DFT results

When the reaction B-O-H* + TiCl4 → B-O-TiCl3* + HCl (next cycle's ligand exchange; following O-H* + BCl3 → O-BCl2* + HCl and then O-BCl2* + H2O → O-BCl(OH)* + HCl and then O-BCl(OH)* + H2O → O-B(OH)2* + HCl; the grafted B is bonded to one O of the surface) on OH-terminated α-cristobalite SiO2(101) with 4.9 OH nm⁻² as single silanols (lateral cell size 1.63 nm²) is calculated with rev-vdW-DF2//r2SCAN+rVV10 (remark: not checked against measurements), the initial-state adsorption energy ΔE_ads (negative if energetically favourable) is -0.52 eV, the reaction energy from separated reactants to separated products is 0.30 eV, the reaction energy from separated reactants to separated products at the most favorable site found is 0.05 eV, the relative energy of the adsorbed product state before desorption (separated reactants = 0) is -0.03 eV and the energy required to desorb the gaseous product is 0.33 eV.